{"compound": "C10H10LiNO3", "space_group": "C2, no. 5", "method": "r²SCAN+rVV10 shifted to the HSE06 gap", "refractive index at long wavelengths": 1.80, "electronic permittivity": 3.24, "refractive index at 589 nm": 1.89, "birefringence at long wavelengths": 0.288, "birefringence at 589 nm": 0.313, "Abbe number": 8.3}
{"compound": "perovskite holmium orthochromite", "method": "r²SCAN+U shifted to the HSE06 gap", "refractive index at long wavelengths": 2.09, "electronic permittivity": 4.39, "refractive index at 589 nm": 2.14, "birefringence at long wavelengths": 0.037, "birefringence at 589 nm": 0.040, "Abbe number": 38}
{"compound": "Ho2SiO4S", "space_group": "Pbcm", "method": "r²SCAN shifted to the HSE06 gap", "refractive index at long wavelengths": 2.05, "electronic permittivity": 4.21, "refractive index at 589 nm": 2.11, "birefringence at long wavelengths": 0.006, "birefringence at 589 nm": 0.015, "Abbe number": 26}
{"compound": "C14H13NO4S", "space_group": "P21", "method": "r²SCAN+rVV10 shifted to the HSE06 gap", "refractive index at long wavelengths": 1.77, "electronic permittivity": 3.13, "refractive index at 589 nm": 1.81, "birefringence at long wavelengths": 0.173, "birefringence at 589 nm": 0.200, "Abbe number": 25}
{"compound": "V2O3F", "space_group": "Cmcm", "method": "r²SCAN+U shifted to the HSE06 gap", "refractive index at long wavelengths": 2.49, "electronic permittivity": 6.21, "refractive index at 589 nm": 3.18, "birefringence at long wavelengths": 0.204, "birefringence at 589 nm": 0.375, "onset of direct absorption at 1 per μm [eV]": 2.07}
{"compound": "ordered Mg0.5Hg0.5I", "space_group": "R-3m, no. 166", "method": "r²SCAN+rVV10 shifted to the HSE06 gap", "refractive index at long wavelengths": 2.03, "electronic permittivity": 4.14, "refractive index at 589 nm": 2.13, "birefringence at long wavelengths": 0.033, "birefringence at 589 nm": 0.061, "Abbe number": 14}
{"compound": "C13H10N2O", "space_group": "P21, no. 4", "method": "r²SCAN+rVV10 shifted to the HSE06 gap", "refractive index at long wavelengths": 1.94, "electronic permittivity": 3.78, "refractive index at 589 nm": 2.05, "birefringence at long wavelengths": 0.647, "birefringence at 589 nm": 0.790, "Abbe number": 11}
{"compound": "silver bismuth ditelluride", "space_group": "Pnma, no. 62", "method": "r²SCAN+rVV10 shifted to the HSE06 gap", "refractive index at long wavelengths": 4.07, "electronic permittivity": 16.6, "refractive index at 589 nm": 5.49, "birefringence at long wavelengths": 0.245, "birefringence at 589 nm": 0.402, "onset of direct absorption at 1 per μm [eV]": 1.44}